Calculated properties

With HSE, we obtain for barium on the rubidium site (Ba_{Rb}) (site 2 of 2) in rhombohedral CsRb4I5 in R-3m (site fraction 1/12) a substitutional energy of 0.9 eV. Calculations on tungsten on the niobium site (W_{Nb}) in tetragonal NbCoAl in I4mm (site fraction 1/9) with r²SCAN yield a substitutional energy of 0.6 eV. Calculations on silicon on the aluminum site (Si_{Al}) (5-fold site) in orthorhombic Ca2MgZn4Al3 in C222 (site fraction 1/9) with LDA (remark: doubtful: it includes the strain energy of another functional's geometry) yield a substitutional energy of -0.3 eV. With HSE, we obtain for tin on the niobium site (Sn_{Nb}) in trigonal niobium(II) sulfide (NbS) in P3m1 (site fraction 1/18) a substitutional energy of 3.9 eV. Calculations on antimony on the molybdenum site (Sb_{Mo}) in beta-zinc molybdenum oxide (site fraction 1/4) with SOGGA11 (remark: doubtful: it includes the strain energy of another functional's geometry) yield a substitutional energy of 4.5 eV. With PET-OMat-S (machine-learned potential), we obtain for Sb substituting for Pt in Tl2PtCl4Br2 in I4/mmm (1 in 4) a substitutional energy of -0.8 eV. With GGA-PBEsol, we obtain for gold on the silver site (Au_{Ag}) in orthorhombic IrAg2Zn8 in Immm (site fraction 1/8) a substitutional energy of -0.6 eV. Calculations on gold on the silver site (Au_{Ag}) (13-fold site) in rhombohedral BaMg2Ag4Zn in R-3m (site fraction 1/16) with PET-OMat-S (machine-learned potential) yield a substitutional energy of -0.6 eV. With GGA-PBEsol, we obtain for In substituting for Cd in Cd2HgZnSe4 in Amm2 (1 in 8) a substitutional energy of 0.6 eV. With LDA, we obtain for antimony on the tellurium site (Sb_{Te}) in rhombohedral Sc2GeTe in R3m (site fraction 1/7) (remark: doubtful: it includes the strain energy of another functional's geometry) a substitutional energy of 1.0 eV. Calculations on bromine on the sulfur site (Br_{S}) in monoclinic Cu2HgSnS2Se2 in C2 (site fraction 1/8) with r2SCAN+D3(BJ) yield a substitutional energy of 0.6 eV. Calculations on hafnium on the gallium site (Hf_{Ga}) (site 1 of 2) in 2H epsilon-gallium monoselenide (site fraction 1/16) with r2SCAN+D3(BJ)-ATM yield a substitutional energy of 1.0 eV. With BEEF-vdW, we obtain for lead on the indium site (Pb_{In}) in tetragonal MgLaZn2In in I-4m2 (site fraction 1/5) a substitutional energy of 0.2 eV. With r²SCAN, we obtain for rubidium on the barium site (Rb_{Ba}) in double perovskite Ba2CaReO6 in Fm-3m (site fraction 1/8) (remark: doubtful) a substitutional energy of 2.0 eV. With SOGGA, we obtain for titanium on the tantalum site (Ti_{Ta}) in orthorhombic Bi3TaO7 in C222_1 (site fraction 1/4) (remark: doubtful: it includes the strain energy of another functional's geometry) a substitutional energy of 1.3 eV. With GGA-PBEsol, we obtain for zirconium on the niobium site (Zr_{Nb}) in tetragonal Sr2NbO4 in I4/mmm (site fraction 1/5) a substitutional energy of -2.1 eV.